With rev-vdW-DF2, we obtain for Ir in place of one Ta atom 4.0 Å below the Al-terminated Al3Ta(110) surface (remark: this method missed its lab check on pure metals) a substitution energy of Ir for Ta relative to bulk Ir and bulk Ta of -0.14 eV. Calculations on Sc in place of one Ni atom 0.1 Å below the Ni/Si-terminated NiSi(010) surface (axes b < a < c, Sc relaxes off the site) with BEEF-vdW on rescaled rev-vdW-DF2 geometries (remark: the same calculation in rev-vdW-DF2 missed its lab check on pure metals; metastable, as a structure with a displaced host atom lies lower) yield a Sc-on-Ni substitutional formation energy E_form with chemical potentials from the elemental solids (Ni ferromagnetic) of -0.67 eV and a segregation energy E_seg with respect to the same type of site at a depth of 5.0 Å (negative if this site is favoured) of -2.51 eV. Calculations on N-terminated ε-TaN(10-11) with one Ta atom 3.3 Å below the surface replaced by Ru with BEEF-vdW on rescaled rev-vdW-DF2 geometries (remark: the same calculation in rev-vdW-DF2 missed its lab check on pure metals) yield a substitution energy of Ru for Ta relative to bulk Ru and bulk Ta of 2.88 eV. With rev-vdW-DF2, we obtain for Ir incorporated at one Si lattice site in the surface plane of CoSi(100) with mixed Co–Si termination (remark: this method missed its lab check on pure metals; the clean slab may be magnetic) a substitution energy of Ir for Si relative to bulk Ir and bulk Si of 2.04 eV. With rev-vdW-DF2, we obtain for Sc substituting for one Si atom at a depth of 4.5 Å in Mo/Si-terminated tetragonal MoSi2(110) (remark: this method missed its lab check on pure metals) a substitution energy of Sc for Si relative to bulk Sc and bulk Si of 1.06 eV. With RPBE on r2SCAN geometries, we obtain for Pd on Ni's site in amorphous Ni50Ta50 (mean over sites) (remark: not checked against measurements; a learned potential made the glass; only 2 sites gave a value) an E_sub (vs. bulk Pd and bulk Ni) of 0.19 eV. With r2SCAN+rVV10 on rescaled rev-vdW-DF2 geometries, we obtain for hydrogen replacing one silicon atom 4.6 Å beneath the C54-phase TiSi2(131) surface terminated by silicon and titanium (axes a < b < c, H sits at the side of the vacancy, whose formation is included) (remark: the same calculation in rev-vdW-DF2 missed its lab check on pure metals) an energy to substitute H for Si, with H from ½ H2(g) and Si returned to Si(s) of 2.18 eV. With r²SCAN, we obtain for an Hf atom occupying an Ti site in amorphous Ti47N33O20 (averaged over the different sites) (remark: not checked against measurements; a learned potential made the glass) an E_sub (vs. bulk Hf and bulk Ti) of 0.26 eV. With r2SCAN+rVV10 on rescaled rev-vdW-DF2 geometries, we obtain for substitutional Sn at the Si site 5.4 Å below the Sc-terminated ScSi(010) surface (cell axes ordered c < a < b) (remark: the same calculation in rev-vdW-DF2 missed its lab check on pure metals; run without spin, though it may be magnetic) a substitution energy referenced to solid α-Sn and solid Si of 0.97 eV. Calculations on Bi on Ru's site in amorphous Ru80P20 (mean over sites) with PBEsol on r2SCAN geometries (remark: not checked against measurements; a learned potential made the glass) yield an E_sub (vs. bulk Bi and bulk Ru) of 1.45 eV. Calculations on substitutional Rh at the Ta site 1.2 Å below the Si-terminated TaSi2(10-12) surface with r2SCAN+rVV10 on rescaled rev-vdW-DF2 geometries (remark: the same calculation in rev-vdW-DF2 missed its lab check on pure metals) yield a substitution energy of Rh for Ta relative to bulk Rh and bulk Ta of -0.02 eV and a segregation energy E_seg with respect to the same type of site at a depth of 4.2 Å (negative if this site is favoured) of -1.05 eV. Calculations on substitutional Ir at the Nb site 0.7 Å below the Si-terminated NbSi2(10-12) surface with BEEF-vdW on rescaled rev-vdW-DF2 geometries (remark: the same calculation in rev-vdW-DF2 missed its lab check on pure metals) yield a substitution energy of Ir for Nb relative to bulk Ir and bulk Nb of -0.26 eV and a segregation energy E_seg with respect to the same type of site at a depth of 4.1 Å (negative if this site is favoured) of -1.25 eV.